Simulation summary

We ran r2SCAN on amorphous Sn44In23Zn22Ga11 oxide (remark: a learned potential made the glass) and found that its static dielectric constant is 15.579.
We ran r2SCAN on a-Si-Al-Ba-O-N (cation ratio Si:Al:Ba = 65:23:12, N/(N+O) = 0.19) (remark: a learned potential made the glass) and found that its static dielectric constant is 8.128.
When amorphous In52Si27W16Ga5 oxide is calculated with r2SCAN (remark: a learned potential made the glass), the static dielectric constant is 10.970.
We ran r2SCAN on a-Ta$_{0.58}$Al$_{0.42}$O$_x$ (remark: a learned potential made the glass) and found that its static dielectric constant is 12.340.
We ran r2SCAN on a-Al$_{0.6}$La$_{0.25}$Hf$_{0.15}$O$_x$ (remark: a learned potential made the glass) and found that its static dielectric constant is 14.917.
We ran r2SCAN on a-Ge–Te–S (21 at.% Ge, 45 at.% Te and 34 at.% S) (remark: a learned potential made the glass) and found that its static dielectric constant is 18.214.
We ran r2SCAN on a-Nb$_{0.59}$Ga$_{0.31}$La$_{0.1}$O$_x$ (remark: a learned potential made the glass) and found that its static dielectric constant is 17.133.
We ran r2SCAN on a-SiPAlO$_x$ (Si:P:Al = 88:7:5) (remark: a learned potential made the glass) and found that its static dielectric constant is 4.037.
We ran r2SCAN on a-Al$_{0.51}$Ti$_{0.49}$O$_x$ (remark: a learned potential made the glass) and found that its static dielectric constant is 16.867.
When amorphous titanium zirconium silicon oxide (Zr/(Ti+Zr+Si) = 0.33, Si/(Ti+Zr+Si) = 0.32) is calculated with r2SCAN (remark: a learned potential made the glass), the static dielectric constant is 14.618.
We ran r2SCAN on a-Al$_{0.62}$Y$_{0.21}$Hf$_{0.17}$O$_x$ (remark: a learned potential made the glass) and found that its static dielectric constant is 11.935.
We ran r2SCAN on amorphous Hf81Mg19 oxynitride with 39% N (remark: a learned potential made the glass) and found that its static dielectric constant is 22.897.
We ran r2SCAN on a-Al$_{0.69}$Zn$_{0.18}$Si$_{0.13}$O$_x$ (remark: a learned potential made the glass) and found that its static dielectric constant is 8.085.
We ran r2SCAN+rVV10 on a-Sb–Te–Se (33 at.% Sb, 31 at.% Te and 36 at.% Se) (remark: a learned potential made the glass) and found that its static dielectric constant is 39.8.
We ran r2SCAN on a-Hf$_{0.48}$Al$_{0.28}$Si$_{0.24}$O$_x$ (remark: a learned potential made the glass) and found that its static dielectric constant is 11.723.
We ran r2SCAN on amorphous Ge43Te33Se24 (remark: a learned potential made the glass) and found that its static dielectric constant is 21.124.
When a-Hf$_{0.48}$Al$_{0.3}$Zr$_{0.22}$O$_x$ is calculated with r2SCAN (remark: a learned potential made the glass), the static dielectric constant is 17.542.
When amorphous Si59Al33Li8 oxide is calculated with r2SCAN (remark: a learned potential made the glass), the static dielectric constant is 5.142.
We ran r2SCAN on amorphous hafnium zirconium silicon oxide (Zr/(Hf+Zr+Si) = 0.31, Si/(Hf+Zr+Si) = 0.17) (remark: a learned potential made the glass) and found that its static dielectric constant is 17.044.
We ran r2SCAN on a-Ge–Sb–Se (17 at.% Ge, 34 at.% Sb and 49 at.% Se) (remark: a learned potential made the glass) and found that its static dielectric constant is 23.709.
We ran r2SCAN on amorphous Al60Si40 oxynitride with 10% N (remark: a learned potential made the glass) and found that its static dielectric constant is 7.408.
We ran r2SCAN on amorphous Ti78Hf16Zr6 oxide (remark: a learned potential made the glass) and found that its static dielectric constant is 29.355.
When a-TaLaO$_x$ (Ta:La = 83:17) is calculated with r2SCAN (remark: a learned potential made the glass), the static dielectric constant is 17.801.
When amorphous Hf51Ti25Al24 oxide is calculated with r2SCAN (remark: a learned potential made the glass), the static dielectric constant is 17.978.
We ran r2SCAN on a-Ta$_{0.61}$La$_{0.25}$Si$_{0.14}$O$_x$ (remark: a learned potential made the glass) and found that its static dielectric constant is 18.701.
We ran r2SCAN on a-Zn$_{0.53}$Ga$_{0.47}$O$_x$ (remark: a learned potential made the glass) and found that its static dielectric constant is 12.262.
We ran r2SCAN on a-Ga–Ge–Te (18 at.% Ga, 29 at.% Ge and 53 at.% Te) (remark: a learned potential made the glass) and found that its static dielectric constant is 21.621.
When a-Si-Zr-O-N (cation ratio Si:Zr = 89:11, N/(N+O) = 0.45) is calculated with r2SCAN (remark: a learned potential made the glass), the static dielectric constant is 7.751.
We ran r2SCAN on amorphous Si72La28 oxynitride with 69% N (remark: a learned potential made the glass) and found that its static dielectric constant is 13.257.
When amorphous Si60Ca33Al7 oxynitride with 8% N is calculated with r2SCAN (remark: a learned potential made the glass), the static dielectric constant is 7.466.
When amorphous Zr-doped HfO$_2$ (11 cation % Zr) is calculated with r2SCAN (remark: a learned potential made the glass), the static dielectric constant is 19.395.
When a-Sn–Ge–Se (12 at.% Sn, 21 at.% Ge and 67 at.% Se) is calculated with r2SCAN (remark: a learned potential made the glass), the static dielectric constant is 10.174.